DFT results

At the r²SCAN with HSE06 band edges level, Cd on N's site in CdCN2 (R-3m) (remark: further charges may be stable) shows an avg. phonon energy (h⁺ capture at q = 0) of 47 meV, a lower bound on the electron–phonon coupling strength (Huang–Rhys S) for hole capture at defect charge 0 of 14.0 and a ΔE$_b$ (classical, nonradiative hole capture, q = 0) of 0.72 eV.